Calculations on a free-standing (101) film of 8 cation layers cut from polar orthorhombic (Pca21) HfO2 (polar axis c, with 3 HF taken up on each face per 36 Å² cell) with PBEsol on r²SCAN+rVV10 geometries (remark: not checked against measurements; includes the effect of the field from its faces' net charge; the bare film is only metastable; it may have no barrier to the lower form; only metastable) yield an energy change from the bare film (per HF taken up, negative if favorable) of -1.931 eV.